With RPBE//rev-vdW-DF2, we obtain for Ru(C6H6)(chd) adsorbed on Ru(0001) precovered with 7.5 CO per nm² (1.59 nm² cell, chd: 1,3-cyclohexadiene) (remark: the same calculation in rev-vdW-DF2 missed its lab check on clean surfaces) a chemisorption or physisorption energy (negative if bound) of 1.35 eV and a ΔΔE_ads vs. clean surface (positive = weaker binding) of 1.15 eV.
Calculations on (CH3)2NNH2 adsorbed on Rh(111) precovered with 3.0 PF3 per nm² (1.01 nm² cell) with optB88-vdW//rev-vdW-DF2 (remark: the same calculation in rev-vdW-DF2 missed its lab check on clean surfaces) yield a chemisorption or physisorption energy (negative if bound) of -2.12 eV and a ΔΔE_ads vs. clean surface (positive = weaker binding) of -0.40 eV.